According to PET-MAD-S 1.6 (machine-learned potential), the (11-20) surface of BAlAsBi (space group R3m) (5.9 Å film) has a surface energy of 0.66 J/m². At the PET-OMat-S (machine-learned potential) level, PtPd<sub>2</sub>NiSi<sub>3</sub>Ge (space group #6) shows a bulk modulus of 146 GPa. According to GGA-PBE, BaAlBTiO<sub>6</sub> (space group #146) has a shear modulus (Hill average) of 23.09 GPa, a Young's modulus (Hill average) of 63.78 GPa, a highest zone-centre vibration of the computed cell of 1086 cm⁻¹, a Poisson's ratio (Hill average) of 0.381, a longitudinal speed of sound in a polycrystal of 5.539 km/s and a transverse speed of sound in a polycrystal of 2.427 km/s. At the GGA-PBEsol level, a platinum-for-gold substitution (PtAu) in beta-Ti<sub>3</sub>Au (space group #223) (1/8 substitution) shows a density of states within about 0.4 eV of the Fermi level of 1.100 states/eV per atom.